DFT results

- hydroxylated m-ZrO2(-111) with 4.5 bridging OH/nm², reaction O-[C5H13O2Si]* + MoO2Cl2 → O-MoOCl2(O[C5H13O2Si])* at a full inhibitor layer of trimethoxy(propyl)silane (bound by Si(nPr)(OMe)3 + H* → SiC5H13O2* + CH4O; 2.3 per nm²), 1.33 nm² surface unit cell: optB88-vdW//r2SCAN+rVV10 (remark: not checked against measurements; from a constrained structure, not a true saddle; the true top may be higher) ΔE‡ relative to the separated reactants 0.50 eV, activation energy from the adsorbed state 0.88 eV
- dissociation of adsorbed OH into adsorbed H and O on the Al-terminated γ-TiAl(110) surface: harmonic transition-state theory on optB88-vdW//rev-vdW-DF2 (remark: the same calculation in rev-vdW-DF2 missed its lab check on barriers) log10 of the rate constant of the forward reaction in s⁻¹ at 200 °C 8.9, log10 of the rate constant of the forward reaction in s⁻¹ at 300 °C 9.6, log10 of the rate constant of the forward reaction in s⁻¹ at 400 °C 10.1, common logarithm of the rate constant of the back reaction in s⁻¹ per site, at 300 °C and unit coverages -3.5
- gallium nitride (GaN), Fe atom occupying a Ga lattice site paired with a Ga vacancy, charge -3, spin 5/2, about C1 symmetry, nucleus: N with 3 Ga at 1.91 to 1.94 Å and 1 Fe at 2.03 Å, 2.03 Å from the atom with the most spin: r2SCAN on HSE06 geometries (remark: in a test radical the isotropic part was over 25% off the all-electron value) ¹⁴N Fermi contact hyperfine constant 7.43 MHz, axial part b of the ¹⁴N hyperfine interaction (A∥ = a_iso + 2b) 1.07 MHz
- Sn(NMe2)4 adsorbed on bare anatase TiO2(101), coverage 0.52 per nm², intact: RPBE-D3//r2SCAN+rVV10 (remark: not checked against measurements) binding energy to the surface (negative if bound) -2.20 eV